{"formula": "SnSi4C5", "sg": "P3m1", "case": "Ga at the Si position (site 3 of 4), 1 in every 12 substituted", "xc": "MACE-MPA-0 (machine-learned potential)", "substitution energy [eV]": 1.2}
{"formula": "TiSnS4", "sg": "Imma", "case": "(110) surface, 7.6 Å film", "xc": "r²SCAN", "computed band gap [eV]": 0.8}